DFT results

According to HSE, MnO3Ti (R3c, rhombohedral) (external pressure of 10 GPa) has a theoretical band gap of 2.93 eV.